Calculations on tetragonal Hg4CdTeSe4 [I-4m2] with HSE06 yield a calculated band gap of 0.0 eV.
Calculations on CrNb4S8 [P63/mmc] with HSE06 yield a calculated band gap of 0.0 eV.
With HSE06, we obtain for monoclinic CoNbO4 [C2/m] a calculated band gap of 3.4 eV.
Calculations on monoclinic Y5Co [C2/m] with r2SCAN yield a calculated band gap of 0.0 eV.
Calculations on KSrBr3 [R-3] with HSE06 yield a calculated band gap of 5.8 eV.
Calculations on orthorhombic CaMgAuIn [Cmc21] with r2SCAN yield a calculated band gap of 0.0 eV.
With HSE06, we obtain for Rb4La3PuO8 [R-3m] a calculated band gap of 2.3 eV.
With r²SCAN+U, we obtain for monoclinic LiMnGe2O6 [C2/c] a calculated band gap of 1.8 eV.
With r2SCAN, we obtain for tetragonal Ba2Ag3AuSn4 [P-4m2] a calculated band gap of 0.0 eV.
Calculations on Na4CuMo3O12 [P-1] with HSE06 yield a calculated band gap of 4.0 eV.
Calculations on cubic Ba2AgIrO6 [Fm-3m] with HSE06 yield a calculated band gap of 0.0 eV.
With r2SCAN, we obtain for tetragonal Fe2Rh5Ir [I4/mmm] a calculated band gap of 0.0 eV.
With HSE06, we obtain for tetragonal Rb4Ca3F10 [I4/mmm] a calculated band gap of 8.3 eV.
Calculations on tetragonal Ba2Fe2OS2F2 [I4/mmm] with HSE06 yield a calculated band gap of 3.2 eV.
Calculations on rhombohedral Ti3VSe8 [R-3m] with r²SCAN+rVV10 yield a calculated band gap of 0.0 eV.
Calculations on cubic CrMnBeAl [F-43m] with HSE06 yield a calculated band gap of 0.0 eV.
With r²SCAN+U, we obtain for Cs2Mn(SeO4)2·6H2O Tutton's salt a calculated band gap of 3.2 eV.
With HSE06, we obtain for tetragonal Ti2TaO6 [P42nm] a calculated band gap of 1.5 eV.
Calculations on triclinic C11H19N3O3 [P1] with HSE06 yield a calculated band gap of 6.2 eV.
With HSE06, we obtain for K2CeCoO4 [I-4] a calculated band gap of 2.8 eV.
Calculations on CaGaO2Br [C2/m] with HSE06 yield a calculated band gap of 4.8 eV.
Calculations on InRuO4 [P2/c] with HSE06 yield a calculated band gap of 2.2 eV.
Calculations on trigonal TlMgMnCl6 [P-3] with HSE06 yield a calculated band gap of 1.6 eV.
Calculations on tetragonal Cu2MgSnTe4 [I-42m] with HSE06 yield a calculated band gap of 0.9 eV.